crystal	space group	functional	result
Ce2Ir3Cu	R-3m	r2SCAN meta-GGA	mean interband ε″ (800–2500 nm) 64
Pt12VY3	P4/mmm	r2SCAN meta-GGA	incompressibility 198 GPa
C14H12CoN4O2	C2/c	r2SCAN+rVV10	energy above hull (E_hull) 192 meV per atom; cohesion energy 5.17 eV atom⁻¹; mass density 1.62 g cm⁻³
Bi3InPd4Ba2	P-4m2	r2SCAN+rVV10	electric field gradient (EFG) Vzz at barium nuclei -1.53 ×10²¹ V/m²; EFG asymmetry parameter η at the Ba site 0.74; modulus of the barium nuclear quadrupole coupling e²Qq/h 8.72 MHz; highest ν_NQR(Ba) 4.74 MHz; electric field gradient (EFG) Vzz at indium nuclei -3.36 ×10²¹ V/m²; EFG asymmetry parameter η at the In site 0.00
ThCuAsO	P4/nmm	r2SCAN meta-GGA	Drude plasma energy ħΩ_p 0.72 eV; root-mean-square Fermi velocity 3.32 ×10⁵ m/s; ρ0 × λ 341 ×10⁻¹⁶ Ω m²; ħω_p,min 0.36 eV; ωp,max 0.85 eV; resistivity scaling figure of merit ρλ for the best axis 260 ×10⁻¹⁶ Ω m²
Pt6Ca2GeP	Pmmn	r2SCAN meta-GGA	imaginary part of the interband dielectric function at 0.5 eV 98; imaginary part of the interband dielectric function at 0.75 eV 58; imaginary part of the interband dielectric function at 1 eV 31; imaginary part of the interband dielectric function at 1.25 eV 20; imaginary part of the interband dielectric function at 1.5 eV 16; imaginary part of the interband dielectric function at 2 eV 16
Fr2NpAs2O8	I41/amd	r2SCAN+U	spontaneous magnetization 0.14 T
Sn2Ga2Sr2Ba	Immm	r2SCAN meta-GGA	formation energy per atom -0.73 eV atom⁻¹
RbKPuCl6	Cc	r2SCAN+U	magnetic moment per atom 0.44 Bohr magnetons per atom
SnV6As	Pm-3	r2SCAN meta-GGA	imaginary part of the interband dielectric function at 3 eV 21; imaginary part of the interband dielectric function at 5 eV 8.7
Bi3Sr6O2	I4/mmm	r2SCAN+rVV10	elastic tensor component C11 57.8 GPa; elastic tensor component C12 43.4 GPa; elastic tensor component C13 24.8 GPa; elastic tensor component C33 73.9 GPa; elastic tensor component C44 17.9 GPa; elastic tensor component C66 37.1 GPa
MgCuBiS3	P21/m	r2SCAN meta-GGA	occupied S 3p band centre relative to the VBM -3.72 eV
RbHgFe2I8	P1	r2SCAN+U+rVV10	I 5p PDOS per atom integrated over occupied states 5.5; occupied I 5p band centre relative to the VBM -1.58 eV
Bi4InBa2	I4/mmm	r2SCAN+rVV10	rigidity modulus 22.3 GPa; modulus of elasticity 55.9 GPa; lateral contraction ratio ν 0.25; mass density 7.99 g cm⁻³; bulk modulus B 37.9 GPa; elastic anisotropy (universal index) 0.23
Ta3B2As	P63/mmc	r2SCAN meta-GGA	formation energy per atom -0.74 eV atom⁻¹
strontium tetraphosphate (Sr3P4O13)	P-1	r2SCAN meta-GGA	ratio of bulk modulus to shear modulus 1.94; longitudinal sound velocity 5.34 km s⁻¹; transverse sound velocity 2.95 km s⁻¹; mean sound speed 3.29 km s⁻¹; T_Debye 411 K; minimum phonon thermal conductivity 1.1 W/(m K)